First-principles data

r2SCAN+rVV10 run on NH₂-terminated α-cristobalite SiO₂(101) (4.9 NH₂/nm²), reaction NH2* + BuSH → SBu* + NH3 (BuSH = butanethiol), lateral cell area: 1.63 nm² (remark: the slab has a lower form; the surface is metastable, as it has a lower form) finished: final-state (FS) bond length of the new Si–S bond = 2.13 Å